Computed values

extra F atom at the dangling bond of a C atom bound to three Si atoms near the interface of SiO$_{2}$ on the (0001) and (000-1) faces of 4H-SiC, 0.9 Å inside 4H-SiC from interface 2, SiO$_{2}$/4H-SiC on the (000$\bar{1}$) C face / DFT-r2SCAN (remark: one site in one model; the site was built around H, so may be tight; a lower structure may be missing; not checked against measurements) / binding energy (positive if bound) relative to interstitial F 7.3 Å into the 4H-SiC (Fermi level at the VBM of 4H-SiC): 3.61 eV / binding energy (positive if bound) relative to interstitial F 7.3 Å into the 4H-SiC (Fermi level at mid-gap of 4H-SiC): 3.69 eV / binding energy (positive if bound) relative to interstitial F 7.3 Å into the 4H-SiC (Fermi level at the CBM of 4H-SiC): 1.26 eV